Calculated properties

crystal & space group & case & functional & energy difference ΔE with respect to the unstrained lattice [meV atom⁻¹] & average in-plane normal stress (+ tensile, − compressive) [GPa] \\
\hline
PbGe2Te3 & Cm & -1% biaxial strain in the (001) plane & r2SCAN & 0.948 & -0.497 \\
LiTlZrF6 & P312 & +1.5% biaxial strain in the (0001) plane & PBEsol & 1.191 & 0.733 \\